Computed values

1. rocksalt InP, neutral V_In, 32-atom cell, In-rich growth conditions: PBEsol (remark: doubtful) E_form 2.02 eV
2. Zr6CN5 [P2/m, #10]: PBEsol N(E) within ~0.4 eV of EF 0.301 states/eV per atom
3. TaSiC2 [P3m1]: PBE N(E) within ~0.4 eV of EF 0.406 states/eV per atom
4. TaNbP4 [Cm], (010) surface, 8.1 Å film: PBEsol workfunction 4.49 eV
5. MoPI [P63mc], sheet, 1 layer: rev-vdW-DF2 (remark: doubtful) workfunction 3.60 eV
6. NaFeO2 [R-3m], (11-20) surface, 5.7 Å film: r2SCAN maximum local spin moment 3.783 μ_B
7. Fe2GaN [P21], (100) surface, 12.2 Å film: PBE (remark: doubtful) workfunction 4.11 eV
8. Na2ZnSnO4 [C2/m, #12]: LDA volume per atom 11.1 Å3/atom